Formula	Space group	Theory	Result
alpha-Zr	P63/mmc	LDA	mean density of states in a window of roughly ±0.2 eV centred on E_F 1.030 states/eV per atom
B2 VRu	Pm-3m, No. 221	GGA-PBEsol	mean density of states in a window of roughly ±0.2 eV centred on E_F 1.534 states/eV per atom; average electron speed at the Fermi level 3.141 10⁵ m/s; Hill shear modulus 88.78 GPa; Young's modulus (Voigt–Reuss–Hill average) 240.9 GPa; single-crystal elastic constant C11 367.8 GPa; single-crystal elastic constant C12 237.2 GPa